{"compound": "CuZnAs(0001) surface", "space_group": "P-3m1", "system": "21.6 Å slab", "method": "DFT-PBEsol", "surface energy γ [J/m2]": 0.57}
{"compound": "YAlC(110) surface", "space_group": "Cmcm", "system": "9.7 Å slab", "method": "DFT-r2SCAN", "surface energy γ [J/m2]": 2.16}